Calculated properties

At the r²SCAN level, L11 NiCu (space group R-3m) (remark: the magnetic order is undecided) shows a highest magnetic moment on any atom of 0.45 μ_B, a μ_0M of 0.00 T, a modulus of the electron spin polarization P(E_F) of 0.00 % and a min(E_non-FM) − E_FM of -3 meV per magnetic atom.